First-principles data

Formula & Space group & System & Method & Remark & Result \\
\hline
monoclinic Al2 Cd16 Mg3 Te21 & Cm & close pair & DFT-HSE06 & doubtful: it includes the strain energy of another functional's geometry & E_int of the pair (< 0 for attraction) -0.380 eV \\
rhombohedral Al9 Ni1 Pt5 & R3 & - & DFT-PBEsol & - & E_form -0.92 eV per atom \\